First-principles data

Formula & Symmetry & Method & Heat of formation [eV atom⁻¹] \\
\hline
LuWB4 & Pbam & r2SCAN & -0.64 \\